Calculated properties

PBEsol predicts that a niobium atom occupying a scandium lattice site in In5RhSc [P4/mmm] (1 out of 4) has a substitution energy E_sub of 2.12 eV. rev-vdW-DF2 predicts that the (110) facet of In4PdIrBa2 [Amm2] (9.8 Å thick) has a vacuum work function of 3.41 eV. LDA predicts that Cu5NiIr [Cm] has an electronic density of states near the Fermi level (within about 0.4 eV) of 0.690 states/eV per atom. HSE06 gives Bi substituting for As in GaAs [P42/mnm] (1 in 16) a computed max. energy gap near E_F of 1.057 eV and a computed energy gap between occupied and unoccupied states of 1.057 eV. In experiments on undoped GaAs (phase not stated), the band gap is 1.43 eV (E0 gap). PBEsol gives the (101) facet of rutile-type IrO2 (12.9 Å thick) a vacuum work function of 5.26 eV. MACE-MPA-0 (machine-learned potential) gives Co5Ir2 [C2/m] an enthalpy of formation of 0.04 eV atom⁻¹. MGGAC predicts that a neutral hafnium-on-zirconium antisite defect in ordered Hf0.5Zr0.5NbN2 [P-6m2] (32-site supercell) has an electronic density of states near the Fermi level (within about 0.4 eV) of 0.360 states/eV per atom. HSE06 predicts that Cd substituting for In in Y2ScInN4 [C2/m] (1 in 4) has a substitution energy E_sub of 2.08 eV.